First-principles data

formula	symmetry	method	E_hull [meV/atom]	cohesion energy [eV/atom]	DFT+SOC formation energy [eV/atom]
Sr₄BiO₆	R3̄c, #167	r²SCAN	92	4.86	-2.411